{"compound": "In2TeSe", "space_group": "R3m", "system": "sheet, 1 layer", "method": "r2SCAN+D3(BJ)", "mean nearest-neighbour distance [Å]": 2.742, "distance between the outermost atomic planes [Å]": 5.434, "lattice constant a [Å]": 4.167}
{"compound": "BaCaZr2O6(100) slab", "space_group": "Imm2", "system": "11.8 Å slab", "method": "PBE", "mean nearest-neighbour distance [Å]": 2.117, "vertical distance between the film's topmost and bottommost nuclei [Å]": 10.56, "shortest nearest-neighbor distance [Å]": 1.936}
{"compound": "SnS2(110) slab", "space_group": "Pa-3", "system": "6.8 Å slab", "method": "PBE", "mean nearest-neighbour distance [Å]": 2.411, "vertical distance between the film's topmost and bottommost nuclei [Å]": 6.909, "shortest nearest-neighbor distance [Å]": 2.033}
{"compound": "Mg3SeTe2(10-10) slab", "space_group": "P6_3mc", "system": "7.8 Å slab", "method": "PBE", "mean nearest-neighbour distance [Å]": 2.645, "vertical distance between the film's topmost and bottommost nuclei [Å]": 5.843, "shortest nearest-neighbor distance [Å]": 2.472}
{"compound": "Li5NCl2(11-20) slab", "space_group": "R-3m", "system": "7.2 Å slab", "method": "r2SCAN", "mean nearest-neighbour distance [Å]": 2.091, "vertical distance between the film's topmost and bottommost nuclei [Å]": 5.673, "shortest nearest-neighbor distance [Å]": 1.869}
{"compound": "Pd(111) slab", "system": "13.4 Å slab", "method": "PBEsol", "mean nearest-neighbour distance [Å]": 2.734, "vertical distance between the film's topmost and bottommost nuclei [Å]": 11.18, "shortest nearest-neighbor distance [Å]": 2.732}
{"compound": "ZrSnS4", "space_group": "P2/m", "system": "atomically thin sheet, 3 ML", "method": "r2SCAN+rVV10", "mean nearest-neighbour distance [Å]": 2.556, "distance between the outermost atomic planes [Å]": 14.78, "average interlayer spacing [Å]": 5.933}
{"compound": "InGaSb2", "space_group": "P3m1", "system": "(11-20) surface, 4.5 Å film", "method": "PBEsol", "mean nearest-neighbour distance [Å]": 2.649, "vertical distance between the film's topmost and bottommost nuclei [Å]": 3.027, "shortest nearest-neighbor distance [Å]": 2.604}